First-principles data

At the rev-vdW-DF2 level, the reaction Ni(tmeda)Cl2(g) + 4/21 O3(g) → Ni(s) + 6/7 tmeda(g) + 2/7 HCN(g) + 4/7 CO(g) + 2 HCl(g) (tmeda: tetramethylethylenediamine) (remark: this method missed its lab check, putting depositions too far uphill) shows a ΔEel for the reaction of 0.68 eV, a reaction free energy at 200 °C with each gas at 1 bar of -1.60 eV, a reaction free energy at 300 °C with each gas at 1 bar of -2.00 eV and a reaction free energy at 400 °C with each gas at 1 bar of -2.40 eV.